DFT results

CH₃CHCH₂ on Si-terminated Mo₅Si₃(110)
functional: RPBE//rev-vdW-DF2
remark: the same calculation in rev-vdW-DF2 missed its lab check on binding energies
harmonic free energy of adsorption at 10 Pa and 200 °C: 0.65 eV
harmonic free energy of adsorption at 10 Pa and 300 °C: 0.92 eV
harmonic free energy of adsorption at 10 Pa and 400 °C: 1.19 eV

gas-phase reaction Ru(acac)2(CO) + SiH3NHSiH3 → RuH(N(SiH3)2)(acac)2(CO), second reactant: a molecular model of an imide bridge; surface modeled: silicon nitride; acac: acetylacetonate
functional: r2SCAN-D4//ωB97X-D3(BJ)
remark: not checked against measurements
enthalpy barrier at 298 K with respect to the free reactants on the singlet potential energy surface: 80.0 kJ mol⁻¹

polar orthorhombic (Pca21) Hf0.5Zr0.5O2 with Ca on 6.25% of the cation sites and compensating vacancies on 3.12% of the O sites, clamped to the polar phase's (001) plane at 0% biaxial strain, in its own lowest orientation, one quasi-random Hf15Zr15Ca2O62 cell
functional: HSE06 on r2SCAN+rVV10 geometries
remark: not checked against measurements
ΔE relative to the polar Pca2_1 film: 0.0 meV per formula unit

IrAl (Pm-3m, #221), random distribution of interstitial nitrogen, 11.8 per 100 lattice sites, begun on the site that a DFT search chose
functional: r2SCAN on PBEsol geometries
remark: the interstitials may not be on their most stable site; many interstitials left their starting site; not fully relaxed
energy change per interstitial atom on starting instead at the ML-potential-chosen site: -0.05 eV

gas-phase dissociative ionization e⁻ + W(CO)4(PMe3) → W(CO)4⁺ + PMe3 + 2 e⁻
functional: B2GP-PLYP-D3(BJ)//ωB97X-D3(BJ)
remark: not checked against measurements
thermodynamic threshold (T = 0 K): 10.76 eV

Si replacing Hf near the interface of an amorphous HfO₂ layer on amorphous InGaZn₄O₇, 1.2 Å into the amorphous HfO2 from interface 1, at a site bonded to 5 O, Fermi level at the VBM of amorphous InGaZn4O7, against Si and hcp Hf
functional: r2SCAN meta-GGA
remark: one site in one model; includes a wider rearrangement of the stack; not checked against measurements
formation energy, charge state 0: 1.88 eV

bare Ir(111), Ti atom (in Cl3Ti; bonded to 3 Cl, and to 3 Ir of the surface) of the adsorbed product of the step TiCl4 → TiCl3* + Cl*, coverage 0.98 per nm²
functional: PBEsol ΔSCF on r2SCAN+rVV10 geometries
remark: not checked against measurements; the product may have lower forms; less sure for a transition metal in a compound
XPS chemical shift of Ti 2p3/2 vs. Ti bonded to 4 Cl in TiCl₄(g) (adsorbate-free surface work function added): -3.85 eV

AlH(CH₃) adsorbed on the CH₃O-precovered Al-terminated Al₃Ta(110) surface (8.6 CH₃O/nm²), 1.4 nm² cell
functional: rev-vdW-DF2
remark: the surface itself rearranges; the layer rearranges into a lower form than its reference; an adsorbed state may be short-lived; the layer has a lower arrangement that the search missed
q_Bader(ads): -0.58 e
ΔΦ_ads: 0.08 eV
wavenumber of the stiffest harmonic adsorbate mode: 3035 1/cm

Al₂O₃/Si(001) interface, O atom (bonded to 3 Al at 1.77 to 1.94 Å; 5.1 Å from the defect's centre; 2.7 Å into the amorphous Al2O3 from the interface) at an O vacancy (charge 0; 4.3 Å into the amorphous Al2O3 from the interface) in a stack
functional: r2SCAN ΔSCF on HSE06 geometries
remark: atoms' shifts narrowly missed their lab check; one small model of the interface
O 1s XPS peak shift toward higher binding energy from the average position inside the amorphous Al₂O₃ before the defect is introduced: -0.39 eV

ZrC (Fm-3m, #225), interstitial Mg diffusion
functional: r2SCAN meta-GGA
net Bader charge of the Mg atom in the transition state: 1.53 e
local magnetic moment on Mg in the transition state: 0 μ_B
defect relaxation volume in the saddle-point configuration: 20.0 Å^3
nearest magnesium-carbon distance at the transition state: 1.93 Å
nearest magnesium-zirconium distance at the transition state: 2.22 Å

CH on Rh(100), 1.16 nm² cell
functional: rev-vdW-DF2
mean energy of formation per adsorbate from CH₄(g) and H₂(g) at 0.9 per nm²: 0.31 eV
mean energy of formation per adsorbate from CH₄(g) and H₂(g) at 3.4 per nm²: 0.30 eV
mean energy of formation per adsorbate from CH₄(g) and H₂(g) at 5.2 per nm²: 0.33 eV
mean energy of formation per adsorbate from CH₄(g) and H₂(g) at 6.9 per nm²: 0.36 eV
mean energy of formation per adsorbate from CH₄(g) and H₂(g) at 7.7 per nm²: 0.47 eV
mean energy of formation per adsorbate from CH₄(g) and H₂(g) at 8.6 per nm²: 0.56 eV

V₂N (P-31m, #162), interstitial O diffusion
functional: RPBE on rescaled r2SCAN geometries
remark: not checked against measurements
diffusion barrier in the (001) plane without zero-point correction: 1.46 eV
ZPE-corrected (001) in-plane migration barrier (ZPE from r2SCAN): 1.43 eV

amorphous Al2O3 on amorphous InGa3Zn2O8, Ga atom (bonded to 3 O at 2.00 to 2.21 Å; 1.8 Å from the defect's centre; 0.9 Å into the amorphous Al2O3 from the interface) at an O vacancy (charge 0; 1.9 Å into the amorphous Al2O3 from the interface) in a stack
functional: PBEsol ΔSCF on HSE06 geometries
remark: atoms' shifts narrowly missed their lab check; one small model of the interface
XPS binding-energy shift of Ga 2p from the same atom's defect-free value: -0.76 eV
initial-state component of the Ga 2p CLS vs. the same atom in the defect-free cell: -0.15 eV
core-hole screening contribution to the Ga 2p shift with respect to the same atom in the absence of the defect: -0.61 eV

Ni2Si (Pnma), In on Ni's site, the lowest of the inequivalent sites
functional: RPBE on r2SCAN geometries
remark: not checked against measurements
solution energy of In relative to bulk In and bulk Ni: 2.96 eV

2H-MoS2 (P63/mmc) with Ru on 4.17% of the Mo sites (7.7×10²⁰ cm⁻³), bulk layered crystal, periodic array of neutral dopants, at the undoped r2SCAN+rVV10 lattice, site symmetry mm2, no spin-orbit coupling
functional: HSE06 on r2SCAN+rVV10 geometries
remark: not checked against measurements; another form is close in energy, and other methods may prefer it; the valence band edge is ill-defined
calculated centroid of the lowest in-gap impurity band above the VBM: 0.16 eV
calculated low-energy edge of the first impurity band in the forbidden gap, referenced to the valence band edge: 0.10 eV
calculated upper edge of the lowest in-gap impurity band above the VBM: 0.21 eV
filling fraction of the lowest-lying in-gap impurity band: 100 %
Ru-projected weight of the lowest gap impurity band: 16 %
Ru neighbor projection of the lowest in-gap impurity band: 12 %

bare tetragonal SrTiO3(001), SrO-ended, etch step SF6(g) → 2 F (each on 2 Sr) + SF4 (on 1 Sr), where the SF4 is held only through its F, with no bond from its S to the surface (SF6 breaking its S-F bond), 1.21 nm² cell
functional: r2SCAN+rVV10
zero-point energy contribution to the activation energy from the adsorbed state: -0.14 eV
ZPE(TS) − ZPE(separated reactants): -0.14 eV
change in zero-point energy on adsorption, before reaction: 0 eV
ZPE(product) − ZPE(separated reactants): -0.16 eV

TaN (P-6m2, #187), substitutional K on the Ta site, rich limits set by the pure elements or spontaneous vacancies, ignoring other compounds
functional: optB86b-vdW on r2SCAN geometries
remark: not checked against measurements; a structure wasn't relaxed in its final electronic state
K impurity formation energy in the Ta-rich limit, referenced to bulk K: 6.81 eV
K impurity formation energy in the N-rich limit, referenced to bulk K: 4.14 eV

layered hexagonal (held flat) AlN with Mg on 8.33% of the cation sites and Sn on 8.33% of the cation sites, stress-free, one quasi-random Al40Mg4Sn4N48 cell
functional: HSE06 on r2SCAN+rVV10 geometries
remark: not checked against measurements
valence band edge relative to the wurtzite VBM, with levels aligned at the anions: 0.89 eV
conduction band minimum relative to that of the wurtzite phase, anion-aligned: 0.55 eV

hexagonal GaN, interstitial F complexed with substitutional In on the Ga site, charge -1, Cs symmetry, local vibrational mode: the 7th highest of 7 found about its light atoms, in a phonon gap
functional: r2SCAN meta-GGA
remark: further local modes may be missing
kinetic energy distribution (KED) fraction for the F atom in the defect: 0.51
mode KE fraction on one Ga (2.01 Å from defect F): 0.09
mode KE fraction on one Ga at 2.00 Å from defect F (higher of 2 values): 0.06
fraction of the mode's kinetic energy on a Ga atom 2.00 Å from the defect's F atom (smaller fraction of 2 such atoms): 0.06
angle between the c axis and the displacement of the defect F atom: 24 °

monoclinic HfO₂ (P2₁/c, #14), substitutional La on the Hf site, charge +2, spin 3/2, about C1 symmetry, nucleus: Hf with 7 O at 2.00 to 2.31 Å, 7.45 Å from the atom with the most spin
functional: HSE06 hybrid DFT
remark: a lower, rearranged state exists; the isotropic part lacks core polarization
A_iso(¹⁷⁷Hf): -8.00 MHz
axial part (A∥ − A_iso)/2 of the ¹⁷⁷Hf hyperfine tensor: 0.40 MHz

amorphous In-Ga oxide (In:Ga = 3:1), O atom (bonded to 3 In and 1 Ga at 1.93 to 2.46 Å), defect-free, quenched sample 6
functional: r2SCAN meta-GGA
remark: such values missed their lab check; a learned potential made the glass; the sign means little, as η is near 1
¹⁷O quadrupole coupling C_Q (eQV_zz/h): -3.01 MHz
quadrupole asymmetry parameter η: 0.95

BN (F-43m), Be on B's site next to interstitial H, charge -1, spin 1/2, about C3v symmetry, nucleus: H with 1 Be at 1.49 Å and 3 B at 1.62 Å, part of the defect and with the most spin
functional: HSE06 hybrid DFT
remark: this charge is never the stable one
¹H Fermi contact coupling: 1280 MHz
electron–nuclear dipolar coupling A_dip of ¹H (A∥ = A_iso + 2A_dip): 1.47 MHz
local spin population from Voronoi analysis: 0.478 electrons
site-projected net spin of s character (PAW sphere): 0.319 electrons
local p-channel spin population (PAW-sphere projection): 0.003 electrons

amorphous Ga-Zn mixed oxide with a molar Ga-to-Zn ratio of 2:1, O atom (bonded to 2 Ga and 1 Zn; 3.06 Å from the defect) at an O vacancy (charge 0; the missing O was bonded to 2 Ga and 1 Zn; nearest metals Ga at 1.5 Å, Ga at 1.6 Å, Zn at 3.3 Å, Ga at 3.3 Å and Ga at 3.5 Å)
functional: r2SCAN meta-GGA
remark: not checked against measurements; a learned potential made the glass; with the core hole its sign may differ
initial-state O 1s core-level binding energy shift relative to the O average in the defect-free film: -0.70 eV
O 1s binding energy shift without final-state effects, relative to the same atom in the absence of the defect: -0.38 eV

wurtzite BeO, substitutional La on the Be site, charge +1, no free-carrier scattering, averaged over directions
functional: PBEsol (partly with r2SCAN force constants) + T-matrix and Boltzmann transport
remark: the same calculation in r2SCAN missed its lab check on dopants that give free carriers; the defect's scattering is probably a little low
defect density required to reduce the lattice thermal conductivity by 10% at 300 K: 3e+18 per cm³
defect density required to reduce the lattice thermal conductivity by 50% at 300 K: 4.2e+19 per cm³

reaction CH₃CH₂OH* → CH₃CHOH* + H* on Ru(0001) precovered with 1.3 DMBD per nm², 1.59 nm² cell, dmbd: 2,3-dimethylbutadiene
functional: r2SCAN+rVV10//rev-vdW-DF2
remark: the same calculation in rev-vdW-DF2 missed its lab check on clean surfaces' barriers; any barrier to entering the layer is left out
apparent activation barrier, referenced to the gas-phase reactant: -0.14 eV

interphase-boundary diffusion of Mn along coincidence-matched Cu(111)/β-Si₃N₄(0001), matched at 9:1 surface cells, rotated by 0°, Si3N4 strained by -0.3% and -0.3%
functional: DFT (PBEsol)
remark: the same calculation in r2SCAN missed its lab check; an idealized interface
E(Mn_Cu + V_Cu pair) − E(most stable Mn state there): 0.79 eV
Mn interstitial(cy) energy relative to the Mn ground-state configuration there: 0.50 eV

hydroxylated α-cristobalite SiO₂(101) (single silanols, 4.9 OH/nm²), reaction Sn-O-H* + SiH(NMe2)3 → Sn-O-SiH(NMe2)2* + HNMe2 (next cycle's ligand exchange; following O-H* + SnCl4 → O-SnCl3* + HCl and then O-SnCl3* + H2O → O-SnCl2(OH)* + HCl and then O-SnCl2(OH)* + H2O → O-SnCl(OH)2* + HCl and then O-SnCl(OH)2* + H2O → O-Sn(OH)3* + HCl; the grafted Sn is bonded to one O and one OH of the surface), 1.63 nm² cell
functional: r2SCAN+rVV10
remark: not checked against measurements; includes a rearrangement of the surface; the starting surface has a lower form
reactant E_ad (negative for exothermic adsorption): -1.20 eV

monoclinic Ga₂O₃, vacancy on the Ga sublattice complexed with substitutional Hf on the Ga site, charge 0, spin 1, on the Ga site with 4 O at a mean 1.84 Å and the Ga site with 4 O at a mean 1.84 Å, about C2h symmetry, nucleus: Hf with 6 O at 2.06 Å, part of the defect, 3.68 Å from the atom with the most spin
functional: DD-PBE0 on HSE06 geometries
local spin population from Voronoi analysis: -0.001 electrons

zinc-blende AlAs (F-43m), Ti migration by the interstitial mechanism, path: the lowest for long-range travel, charge +1
functional: DFT (PBEsol)
remark: not checked against measurements
lowest principal value of the elastic dipole difference, saddle point minus orientation-averaged ground state (positive = expansive): 3.1 eV
second-largest eigenvalue of the migration dipole tensor P_sad − ⟨P_gs⟩, ground state averaged over its orientations, positive sign for dilation: 6.7 eV
largest principal value of the saddle-point elastic dipole tensor relative to the orientationally averaged ground-state dipole tensor (positive for lattice expansion): 6.7 eV

amorphous In-Ga mixed oxide with a molar In-to-Ga ratio of 1:5, O atom (bonded to 1 In and 2 Ga; 2.43 Å from the defect) at an O vacancy (charge +2; the missing O was bonded to 3 Ga; nearest metals Ga at 1.7 Å, Ga at 2.1 Å, Ga at 2.2 Å, Ga at 2.5 Å and Ga at 3.3 Å)
functional: r2SCAN meta-GGA
remark: such values missed their lab check; a learned potential made the glass
¹⁷O quadrupole coupling C_Q (eQV_zz/h): 4.13 MHz
quadrupole asymmetry parameter η: 0.46

TiSi (Pnma, #62), interstitial C
functional: r2SCAN meta-GGA
remark: not checked against measurements
formation energy relative to the most stable C site in the extreme Si-rich limit, where a native defect has zero formation energy: 0.14 eV

an O vacancy near the interface of orthorhombic HfO2(100) on amorphous SiO2, 3.0 Å into the orthorhombic HfO2 from interface 1, total charge 0, reaction: among the atoms of the O vacancy + H2, a step that breaks Hf-H and forms Hf-H and Hf-H
functional: r2SCAN meta-GGA
remark: one path at one site in one model; not checked against measurements
final-state energy, E_FS, with the bare neutral site and H₂ in the gas phase as the energy zero: -1.12 eV